When Sn₆SSe₂Te₃ (C2) (fixed Pb₆SSe₂Te₃ cell) is calculated with LAK, the calculated band gap is 0.35 eV. We ran DFT (PBEsol) on AuIn2Sb2 (P-1) (-1.5% biaxial strain in the (001) plane) and found that its calculated band gap is 0.00 eV. When ordered AlSe₀.₅S₀.₅ (P6̄m2) (biaxially strained by +4.5% in the (0001) plane) is calculated with PBE+D3(BJ), the calculated band gap is 1.03 eV. When V₃B₂ (P4/mbm) (+4.5% [001]/[100] shear strain) is calculated with TPSS, the calculated band gap is 0.00 eV. In the lab, unstrained V3B2 (P4/mbm) shows a band gap of 0 eV (metallic, no gap).